* tetragonal Co2InSe3 (cobalt indium selenide) [I-4m2, tetragonal]: r²SCAN maximum local moment m_max 2.06 Bohr magnetons, saturation magnetization 0.00 T, absolute value of the spin polarization at EF 0.0 %, E(lowest non-FM order) − E(FM) -63 meV per magnetic atom
* monoclinic Cs3Co2Fe3O10 (cesium cobalt iron oxide) [C2, monoclinic]: r²SCAN+U maximum local moment m_max 3.57 Bohr magnetons, saturation magnetization 0.00 T, E(lowest non-FM order) − E(FM) -554.4 meV per magnetic atom
* tetragonal Li4FeSb2 (lithium iron antimonide) [P-4m2, tetragonal]: r²SCAN maximum local moment m_max 2.99 Bohr magnetons, saturation magnetization 0.00 T, absolute value of the spin polarization at EF 0.0 %, E(lowest non-FM order) − E(FM) -195 meV per magnetic atom
* monoclinic Mn2Cr5O12 (manganese chromium oxide) [Cc, monoclinic]: r²SCAN+U maximum local moment m_max 2.88 Bohr magnetons, saturation magnetization 1.24 T, E(lowest non-FM order) − E(FM) 16.9 meV per magnetic atom
* orthorhombic Sr2Ni2GeN [Immm, orthorhombic]: r²SCAN (remark: the magnetic order is undecided) maximum local moment m_max 0.35 Bohr magnetons, saturation magnetization 0.11 T, absolute value of the spin polarization at EF 47 %, E(lowest non-FM order) − E(FM) 2 meV per magnetic atom
* trigonal Mn2VCl6 (manganese vanadium chloride) [P-31m, trigonal]: r²SCAN+U+rVV10 maximum local moment m_max 4.48 Bohr magnetons, saturation magnetization 0.42 T, E(lowest non-FM order) − E(FM) -14.6 meV per magnetic atom
* trigonal NaLiCoS2 (sodium lithium cobalt sulfide) [P3m1, trigonal]: r²SCAN+rVV10 maximum local moment m_max 2.32 Bohr magnetons, saturation magnetization 0.00 T, E(lowest non-FM order) − E(FM) -61 meV per magnetic atom
* Li4GdLuIn2 [P4/mmm]: r²SCAN maximum local moment m_max 7.21 Bohr magnetons, saturation magnetization 0.00 T, absolute value of the spin polarization at EF 0.0 %, E(lowest non-FM order) − E(FM) -21 meV per magnetic atom
* trigonal Eu2SBr2 [P-3m1, trigonal]: r²SCAN+rVV10 (remark: the magnetic order is undecided) maximum local moment m_max 6.84 Bohr magnetons, saturation magnetization 1.07 T, E(lowest non-FM order) − E(FM) 0.0 meV per magnetic atom
* monoclinic CaNp2O6 (calcium neptunium oxide) [C2/c, monoclinic]: r²SCAN (remark: the magnetic order is undecided) maximum local moment m_max 1.77 Bohr magnetons, saturation magnetization 0.40 T, E(lowest non-FM order) − E(FM) 0.0 meV per magnetic atom
* monoclinic Mn5O8(OH)2 [Cm, monoclinic]: PBE+U maximum local moment m_max 3.43 Bohr magnetons, saturation magnetization 1.24 T, E(lowest non-FM order) − E(FM) 10 meV per magnetic atom
* tetragonal Co2Si3 (cobalt silicide) [P-4c2, tetragonal]: r²SCAN maximum local moment m_max 0.51 Bohr magnetons, saturation magnetization 0.19 T, absolute value of the spin polarization at EF 19 %, E(lowest non-FM order) − E(FM) 10 meV per magnetic atom